First-principles data

Crystal & System & Theory & Remark & Result \\
\hline
a regular O atom (as a self-trapping site) near the interface of amorphous HfO2 on amorphous In3GaZn2O8 & 1.3 Å into the amorphous In3GaZn2O8 from interface 1, at a site bonded to 1 Hf + 2 In & hybrid DFT (HSE06) & one site in one model; this method missed its lab check & effective electron correlation energy, U_eff, of the defect in charge state +1 -0.47 eV \\
oxygen interstitial close to the amorphous SiO₂/amorphous InGaZnO₄ interface & 5.7 Å into the amorphous InGaZnO4 from interface 1, bonded to 1 In + 1 O + 1 Zn at charge +2, bonded to 2 Ga + 1 In + 1 Zn at charge -2 & DFT (r2SCAN) & one site in one model; the defect moves or rebonds away from this site; not converged with the cell's size; an unsure charge correction; its depth differs with its charge; the same calculation in HSE06 missed its lab check & effective electron correlation energy, U_eff, of the defect in charge state +1 -0.15 eV \\
V_O near the HfO₂/GaAs(110) interface & 0.8 Å into the amorphous HfO2 from interface 1, the upper (110) face of GaAs against HfO2, at a site bonded to 1 Ga + 2 Hf & HISS & one site in one model; not converged with the cell's size; the same calculation in HSE06 missed its lab check & effective electron correlation energy, U_eff, of the defect in charge state 0 1.55 eV; effective electron correlation energy, U_eff, of the defect in charge state -1 -0.20 eV \\
C interstitial near the Al₂O₃/4H-SiC(0001) interface & 0.5 Å into the amorphous Al2O3 from interface 2, the C face, (000-1), of 4H-SiC against Al2O3, bonded to 1 C + 3 Si at charge +2, bonded to 2 Al + 1 C + 1 Si at charge -4 & HISS & one site in one model; includes a wider rearrangement of the stack; involves a charge that breaks a bond of the interface's own; the defect moves or rebonds away from this site; not converged with the cell's size; the same calculation in HSE06 missed its lab check & effective electron correlation energy, U_eff, of the defect in charge state -3 0.24 eV \\
near-interface Ge dangling bond backed by three Ge, SiO₂ on Ge(001) & 0.7 Å into the Ge from interface 1 & TASK & one site in one model; the same calculation in HSE06 failed its lab check on Si and SiC & effective electron correlation energy, U_eff, of the defect in charge state 0 0.48 eV \\
interstitial H in the near-interface region of the HfO₂/GaN(0001) system & 1.0 Å into the amorphous HfO2 from interface 1, the Ga face, (0001), of GaN against HfO2, bonded to 1 O at charge +1, bonded to 2 Hf at charge -1 & TASK & one site in one model; the H stays a proton, with its electrons on the stack's own atoms; not converged with the cell's size; the same calculation in HSE06 missed its lab check & effective electron correlation energy, U_eff, of the defect in charge state 0 -2.71 eV \\
carbon at an interstitial site near the interface of nitrided SiO₂ with the polar basal faces of 4H-SiC & 0.6 Å into the amorphous SiO2 from interface 2, the C face, (000-1), of 4H-SiC against nitrided SiO2, bonded to 1 C + 3 Si at charge +2, bonded to 1 C + 2 Si at charge -4 & DFT (r2SCAN) & one site in one model; includes a wider rearrangement of the stack; its rebonding leaves an atom further out short of a bond; the defect moves or rebonds away from this site; not converged with the cell's size; the same calculation in HSE06 missed its lab check & effective electron correlation energy, U_eff, of the defect in charge state -2 -0.11 eV \\
In_P near the pseudomorphic In₀.₅Ga₀.₅As/InP(001) heterointerface & 8.1 Å into the InP from interface 1, at a site bonded to 4 In & TASK & one site in one model; not converged with the cell's size; the same calculation in HSE06 missed its lab check & effective electron correlation energy, U_eff, of the defect in charge state +1 0.53 eV \\
Si replacing Al near the interface of an amorphous Al₂O₃ layer on amorphous SiO₂ & 1.0 Å into the amorphous Al2O3 from interface 2, at a site bonded to 4 O & TASK & one site in one model; the same calculation in HSE06 missed its lab check & effective electron correlation energy, U_eff, of the defect in charge state 0 -0.92 eV \\
an O vacancy near the interface of orthorhombic Hf0.5Zr0.5O2(100) on amorphous Al2O3 & 1.3 Å into the amorphous Al2O3 from interface 1, at a site bonded to 3 Al & HISS & one site in one model; includes a wider rearrangement of the stack; not converged with the cell's size; a lower structure may be missing; the same calculation in HSE06 missed its lab check & effective electron correlation energy, U_eff, of the defect in charge state +1 -1.17 eV \\
In replacing Hf near the interface of an amorphous HfO₂ layer on amorphous InGaZnO₄ & 0.4 Å into the amorphous HfO2 from interface 1, at a site bonded to 6 O & TASK & one site in one model; includes a wider rearrangement of the stack; involves a charge at which the stack's own anions bond to each other; not converged with the cell's size; the same calculation in HSE06 missed its lab check & effective electron correlation energy, U_eff, of the defect in charge state 0 -0.16 eV \\
interstitial O in amorphous In-Ga-O with an In/Ga atomic ratio of 3/1 & at a site where it rests at charge 0 as a peroxide ion, with O bonded to In at 2.16 Å, In at 2.25 Å, In at 2.45 Å, and O bonded to Ga at 2.01 Å, In at 2.10 Å & HSE06 (relaxed in HSE06) & a learned potential made the glass; not checked against measurements, and a related check on crystals missed; one site in one model; a lower form of another sort isn't counted & effective correlation energy U_eff -1.68 eV \\
Ga vacancy near the Al₂O₃/In₀.₅Ga₀.₅As(110) interface & 5.0 Å into the In0.5Ga0.5As from interface 1, the upper (110) face of In0.5Ga0.5As against Al2O3, at a site bonded to 4 As & hybrid DFT (HSE06) & one site in one model; includes a wider rearrangement of the stack; not converged with the cell's size; this method missed its lab check & effective electron correlation energy, U_eff, of the defect in charge state -2 0.16 eV \\
interstitial O near the interface of orthorhombic Hf0.5Zr0.5O2(100) on amorphous SiO2 & 4.4 Å into the amorphous SiO2 from interface 1, bonded to 2 Si at charge 0, bonded to 2 Si at charge -2 & hybrid DFT (HSE06) & one site in one model; the defect moves or rebonds away from this site; not converged with the cell's size; its depth differs with its charge; this method missed its lab check & effective electron correlation energy, U_eff, of the defect in charge state -1 1.55 eV \\
substitutional Ga on the Si site near the interface of Si₃N₄ on the polar faces of Al₀.₂₅Ga₀.₇₅N & 5.6 Å into the amorphous Si3N4 from interface 1, the metal face, (0001), of Al0.25Ga0.75N against Si3N4, at a site bonded to 4 N & hybrid DFT (HSE06) & one site in one model; includes a wider rearrangement of the stack; involves a charge at which the stack's own anions bond to each other; this method missed its lab check & effective electron correlation energy, U_eff, of the defect in charge state 0 0.16 eV \\
Si-site vacancy close to the SiO₂/Si₀.₅Ge₀.₅(001) interface with relaxed Si₀.₅Ge₀.₅ & 8.9 Å into the Si0.5Ge0.5 from interface 2, at a site bonded to 2 Ge + 2 Si & DFT (r2SCAN) & one site in one model; not converged with the cell's size; the same calculation in HSE06 missed its lab check & effective electron correlation energy, U_eff, of the defect in charge state 0 0.30 eV; effective electron correlation energy, U_eff, of the defect in charge state -1 0.26 eV \\
nitrogen vacancy (V_N) in the vicinity of the Si₄O₅N₂/Si(001) interface & 1.7 Å into the amorphous Si4O5N2 from interface 1, at a site bonded to 3 Si & hybrid DFT (HSE06) & one site in one model; the carrier is trapped on other atoms nearby; its rebonding leaves an atom further out short of a bond; not converged with the cell's size; this method missed its lab check & effective electron correlation energy, U_eff, of the defect in charge state 0 0.15 eV \\
a Ga vacancy near the interface of pseudomorphic Al0.5Ga0.5N on GaN(0001) & 4.2 Å into the GaN from interface 2, the N face, (000-1), of GaN against Al0.5Ga0.5N, at a site bonded to 4 N & HISS & one site in one model; the defect moves or rebonds away from this site; the same calculation in HSE06 missed its lab check & effective electron correlation energy, U_eff, of the defect in charge state +3 0.88 eV \\
an In vacancy near the interface of Al2O3 on In-terminated InP(001) & 0.2 Å into the InP from interface 1, the upper cation-terminated (001) face of InP against Al2O3, at a site bonded to 3 O + 2 P & DFT (r2SCAN) & one site in one model; includes a wider rearrangement of the stack; not converged with the cell's size; a charge may be bound only by the small cell; the same calculation in HSE06 missed its lab check & effective electron correlation energy, U_eff, of the defect in charge state -2 1.38 eV \\
near-interface V_Ga for SiO₂ on polar-face Al₀.₂₅Ga₀.₇₅N & 5.8 Å into the Al0.25Ga0.75N from interface 1, the metal face, (0001), of Al0.25Ga0.75N against SiO2, at a site bonded to 4 N & DFT (r2SCAN) & one site in one model; the defect moves or rebonds away from this site; not converged with the cell's size; a broken-symmetry spin state; the same calculation in HSE06 missed its lab check & effective electron correlation energy, U_eff, of the defect in charge state +1 -0.27 eV \\
vacant O site near the boundary between non-crystalline La₂O₃ and non-crystalline SiO₂ & 3.3 Å into the amorphous SiO2 from interface 1, at a site bonded to 2 Si & HISS & one site in one model; the same calculation in HSE06 missed its lab check & effective electron correlation energy, U_eff, of the defect in charge state +1 -0.68 eV; effective electron correlation energy, U_eff, of the defect in charge state 0 4.02 eV \\
O vacancy near the interface of HfO₂ on SiO₂ on Si(001) & 0.1 Å into the amorphous HfO2 from interface 3, the second interface of SiO2 with HfO2, at a site bonded to 2 Hf + 1 Si & DFT (r2SCAN) & one site in one model; a lower structure may be missing; the same calculation in HSE06 missed its lab check & effective electron correlation energy, U_eff, of the defect in charge state +1 -1.89 eV \\
nitrogen vacancy (V_N) in the vicinity of the Si₃N₄/Si(111) interface & 4.5 Å into the amorphous Si3N4 from interface 1, at a site bonded to 3 Si & hybrid DFT (HSE06) & one site in one model; this method missed its lab check & effective electron correlation energy, U_eff, of the defect in charge state 0 -0.91 eV \\
(O₂)_i in a-InZnO (In:Zn = 1:1) & mean over sites beside voids & DFT (r2SCAN) & a learned potential made the glass; not checked against measurements, and a related check on crystals missed & effective correlation energy U_eff 0.15 eV \\